Task: estimate the HSE06 on r2SCAN+rVV10 geometries result for top-layer ZrSSe (S-Zr-Se from the bottom) over bottom-layer GaSe, AbbA BcA stacking (stacking listed bottom to top, anions in uppercase, layers strained to a common in-plane lattice constant) (remark: not checked against measurements).
Answer: E_VBM − E_vac (top-side vacuum, k at 0.18 of Γ→K) -6.302 eV, layer 1 contribution to the VBM (layers counted from the bottom) 89 %, layer 2 contribution to the VBM (layers counted from the bottom) 11 %, M-valley conduction band edge Ec relative to the vacuum level on the upper side -5.028 eV, CBM weight on layer 1 from the bottom 1 % and CBM weight on layer 2 from the bottom 99 %

Task: estimate the rev-vdW-DF2 result for the Ir(C2H4)2(acetylacetonato) complex on Ir(111) pre-dosed with 5.0 C2H5 per nm² (1.61 nm² cell, acac: acetylacetonate).
Answer: d_max(Ir-C) within the adsorbate 2.12 Å, largest C-C bond length inside the adsorbate 1.50 Å, d_max(Ir-O) within the adsorbate 2.05 Å and carbon–oxygen bond length in the adsorbate 1.29 Å

Task: estimate the HSE06 on r2SCAN geometries result for an O atom (neighbours Ga at 1.83 Å (which has 4 O), Zn at 2.07 Å (5 O), In at 2.20 Å (6 O), Ga at 2.32 Å (5 O); 2.97 Å from the defect) at interstitial H (charge -1; as H on metal; nearest metals Ga at 1.6 Å, Ga at 2.9 Å, In at 3.0 Å, Zn at 3.5 Å and Ga at 3.5 Å) in a-InGaZnO (In:Ga:Zn = 3:2:1) (remark: such values missed their lab check; a learned potential made the glass; usually not the lowest form at this charge).
Answer: oxygen-17 quadrupolar coupling C_Q -2.70 MHz and quadrupolar asymmetry 0.09

Task: estimate the PBEsol result for Ga-doped orthorhombic Pbcn Hf0.75Zr0.25O2 with 12.5% of cation sites doped and charge-compensating O vacancies on 3.12% of O sites (0 GPa, Hf21Zr7Ga4O62 quasirandom supercell, single configuration) (remark: not checked against measurements).
Answer: total energy difference with respect to the polar Pca2_1 polymorph 60.8 meV per formula unit

Q: What does r2SCAN with semicore states give for a Ga atom (bonded to 5 O at 1.90 to 2.01 Å) in amorphous indium gallium oxide with an atomic In:Ga ratio of 1:2 (sample 4, generated by quenching, no defect introduced) (remark: such values missed their lab check; a learned potential made the glass)?
A: The ⁷¹Ga quadrupolar coupling constant C_Q is 19.5 MHz.

Task: estimate the r2SCAN+rVV10 result for the reaction Ga(HCOO)2* + F* + HCOOH(g) → Ga(HCOO)3* + HF(g) at the added Ga atom (originally bonded to 6 F) on GaF3(01-12) with one added GaF3 unit (2.01 nm² cell) (remark: not checked against measurements; a state is an ion pair, not a neutral adsorbed molecule; a state may be metastable).
Answer: ΔE_uptake of the ligand -0.02 eV

Q: What does r2SCAN+rVV10 give for a C atom (in C3H7O2V; bonded to 3 H and C; one of 2 alike) of the adsorbed product of the step O-VO(OiPr)2* + H → O-VO(OiPr)* + iPrOH (earlier: VO(OiPr)3 binds at O-H and loses OiPr as iPrOH) on α-cristobalite SiO2(101) surface with 4.9 single silanol groups per nm² (0.61 nm⁻² coverage) (remark: the product may have lower forms)?
A: The C-H bond distance is 1.09 Å, the length of the C–C bond is 1.52 Å and the perpendicular height above the outermost heavy atom of the adsorbate-free substrate is 3.4 Å.

Q: What does TASK give for an O-vacancy–2F complex near the interface of a Si4O5N2 overlayer on Si(001) (0.6 Å from interface 2 on the Si side) (remark: one site in one model; shallow levels aren't counted)?
A: The defect charge stable across the Si bandgap is 0.00 e.

Task: estimate the PBEsol ΔSCF on r2SCAN geometries result for the As_Si-B_Si associate in 4H-silicon carbide (4H polytype, charge 0, on the Si site with 4 C at 1.88 to 1.89 Å and the Si site with 4 C at 1.89 to 1.90 Å, atom: As with 4 C at 1.93 to 1.94 Å, part of the defect) (remark: such values missed their lab check).
Answer: ΔEB(As 3d) relative to As_Si (q = +1) -0.49 eV

Task: estimate the r²SCAN result for the Va_C-H_i associate in carbon (space group Fd-3m) (charge -2, Cs symmetry, atom: the defect's H, with 1 C as neighbours) (remark: may depend on the cell's size and k-points).
Answer: single-atom spring constant k_max along the stiffest direction with all other atoms clamped 26.6 eV/Å², self-force constant along the middle principal axis with the rest of the lattice frozen 6.92 eV/Å², lowest eigenvalue of the single-atom Hessian (all other atoms frozen) 3.72 eV/Å² and harmonic ZPE(H) − ZPE(D) 89 meV

Task: estimate the transition-state theory on rev-vdW-DF2//r2SCAN+rVV10 result for the etch step *CoCl + *Cl → CoCl2(g) (the Co is an adatom, and takes Cl from the terrace) on Co(0001) with 4.8 Cl per nm² on its terrace (0.84 nm² cell) (remark: not checked against measurements; a lower path may exist; the products lie above the transition state; the saddle may be that of another motion).
Answer: lg(k/s⁻¹) for passage over the barrier at 25 °C 9.6, lg(k/s⁻¹) for passage over the barrier at 250 °C 10.9 and lg(k/s⁻¹) for passage over the barrier at 600 °C 11.6

Q: What does r²SCAN give for interstitial B at the coincident interface between θ-phase CuAl2(001) with Al termination and WC-prototype TaN(0001) with Ta termination (minimum-energy site, areal solute density 1/1.08 nm⁻², commensurate 3:15 surface cells, θ = 15°, ε(TaN) = 0.1%, -3.7%) (remark: an idealized interface, with no sites tried inside the TaN)?
A: The smallest B-Cu spacing around the B solute is 2.00 Å, the smallest B-Al spacing around the B solute is 2.11 Å, the net atomic charge of the B solute (Bader) is -2.25 e and the atomic volume of the B solute (Voronoi) is 10.9 Å3.